crystal & space group & case & expt. & method & remark & result \\
\hline
ScGa$_{2}$AlN$_{4}$ & P$\bar{4}$2m, tetragonal & - & - & DFT (PBE) & without LO-TO splitting & ω$_{max}$(Γ) 679 cm^-1 \\
WRu$_{3}$O$_{8}$ & C2/m, monoclinic & -3% (010) biaxial strain & - & PET-OMAD-S (machine-learned potential) & - & cell volume per atom 10.6 A^3/atom \\
MgScSe$_{2}$I & I$\bar{4}$m2, tetragonal & 3 GPa & - & r2SCAN meta-GGA & without LO-TO splitting & ω$_{max}$(Γ) 318 cm^-1 \\
Y$_{2}$HfGeO$_{7}$ & Cm, monoclinic & - & - & DFT (PBE) & - & CBM effective mass 0.49 m₀ \\
In$_{2}$SeS & P6$_{3}$mc, hexagonal & - & - & DFT-LDA & - & hole conductivity effective mass (directional harmonic mean) 0.166 m₀ \\
In$_{3}$GaSe$_{4}$ & P3m1, trigonal & under biaxial strain of +1% in the (11$\bar{2}$0) plane, other dimensions fixed & - & MACE-MPA-0+D3(BJ) (machine-learned potential) & - & E$_{strain}$ 1.235 meV/atom; average in-plane stress (tensile positive) 0.660 GPa \\
normal spinel Mg$_{2}$TiO$_{4}$ & - & - & refractive index 1.959 (cubic, at 589 nm) & DFT (PBEsol) & - & lowest optical phonon frequency at Γ (imaginary shown as negative) 197.0 cm^-1; mean high-frequency relative permittivity 3.777; long-wavelength index of refraction (isotropic average) 1.943; birefringence Δn (n$_{e}$ − n$_{o}$) 0.000 \\
BiSbS3 & Cm & - & - & PBE+D3(BJ) & - & mean radius of the first coordination shell around the sulfur site 2.809 Å \\
CSi2O6 & C222 & - & - & DFT (PBE) & - & CBM effective mass 0.55 m₀ \\
In6SSe4Te & - & 2D form & - & PBE+rVV10L & doubtful & ionization potential 5.82 eV \\
Cs4SnPBr3 & P-6m2 & - & - & PET-MAD-S 1.6 (machine-learned potential) & - & lowest optical phonon frequency at Γ (imaginary shown as negative) -69.19 cm^-1 \\
Ni5Zn4Si & P4/mmm & - & - & WC & - & calculated bandgap 0.00 eV \\